compound & space group & system & method & result \\
\hline
Fe$_{5}$Sn & P$\bar{3}$m1 & - & HSEsol & density of states within about 0.4 eV of the Fermi energy 0.274 states/eV per atom; near-E$_{F}$ spin polarization -20.06 %; largest single-site spin moment (m$_{max}$) 3.036 Bohr magnetons \\
YRuSi & P4/nmm & neutral Si monovacancy ($\mathrm{V_{Si}}$), calculated in a cell of 24 atoms & HISS & density of states within about 0.4 eV of the Fermi energy 0.516 states/eV per atom \\
LaYSbBi & R3m & Zr atom occupying a La lattice site ($\mathrm{Zr_{La}}$), Zr doping level: 25% & WC & density of states within about 0.4 eV of the Fermi energy 0.315 states/eV per atom \\
PtNiSb4 & P2/m & neutral Ni vacancy, 24-atom cell & MS-B86bl & density of states within about 0.4 eV of the Fermi energy 0.416 states/eV per atom \\
FeGa5 & I4/mcm & Si substituting for Ga (2-fold site), 1 in 20 & HSE06 & density of states within about 0.4 eV of the Fermi energy 0.288 states/eV per atom; near-E$_{F}$ spin polarization -26.98 %; largest single-site spin moment (m$_{max}$) 2.623 Bohr magnetons \\
Ca$_{4}$SnP & P4/mmm & - & HSE06 & density of states within about 0.4 eV of the Fermi energy 0.322 states/eV per atom \\
YPd2Si & P63/mmc & neutral Y interstitial, 32-atom cell & PBEsol & density of states within about 0.4 eV of the Fermi energy 0.512 states/eV per atom \\
D024 TiPd3 & P63/mmc & - & rev-vdW-DF2 & density of states within about 0.4 eV of the Fermi energy 0.540 states/eV per atom \\
Nb5Te4 & I4/m & - & PBEsol+U & density of states within about 0.4 eV of the Fermi energy 0.617 states/eV per atom \\
Nb4VC2N3 & P3m1 & - & HSE06 & density of states within about 0.4 eV of the Fermi energy 0.373 states/eV per atom \\
CaMgCu2P2 & P-3m1 & neutral P interstitial, 24-atom cell & r2SCAN+rVV10 & density of states within about 0.4 eV of the Fermi energy 0.245 states/eV per atom \\
B2 PdIn & - & Ga atom occupying a Pd lattice site ($\mathrm{Ga_{Pd}}$), 1/16 substitution & HSE06 & density of states within about 0.4 eV of the Fermi energy 0.270 states/eV per atom \\